First-principles data

BaAl2PtAu in I4mm by MACE-MPA-0 (machine-learned potential) (remark: without LO-TO splitting) → highest phonon wavenumber at q = 0 (without LO–TO splitting) 282 1/cm
NbCr$_{2}$C$_{2}$N in Amm2, #38 by HSE06 (remark: without LO-TO splitting) → highest phonon wavenumber at q = 0 (without LO–TO splitting) 687 1/cm
RuRh$_{4}$Ga$_{5}$ in P4/mmm, #123 by HSE06 (remark: without LO-TO splitting) → highest phonon wavenumber at q = 0 (without LO–TO splitting) 262 1/cm
CsRbTl2Hg2S4 in P2, +1% biaxial strain in the (001) plane by r²SCAN (remark: without LO-TO splitting) → highest phonon wavenumber at q = 0 (without LO–TO splitting) 353 1/cm